DFT results

Calculations on tetragonal Ag2PdPbO4 (silver palladium lead oxide) (space group No. 119) with PBE yield a formation energy of -0.37 eV/atom.
With PBE, we obtain for monoclinic Co2Ni2ZnSn11 intermetallic (space group No. 10) a formation energy of 0.07 eV/atom.